DFT results

* cesium manganese indium fluoride Cs2Mn3InF12 in R-3m, no. 166: r2SCAN+U shortest Mn–F bond length 1.99 Å, shortest In–F bond length 2.08 Å, shortest Cs–F bond length 3.29 Å
* rubidium rhenium bromide RbRe3Br10 in C2/m, no. 12: r2SCAN+rVV10 C11 22.5 GPa, C12 9.4 GPa, C13 10.2 GPa, C22 39.2 GPa, C23 18.1 GPa, C33 21.0 GPa
* NbMn4Pt in F-43m: DFT (r2SCAN) ε1 at 633 nm -0.25, ε2 at 633 nm 34
* La4Bi2AsSe in P2/m: r2SCAN+rVV10 heat of formation -1.68 eV/atom